Calculations on Pb2Si [Imma] with r2SCAN yield a cell volume per atom of 33 A^3/atom.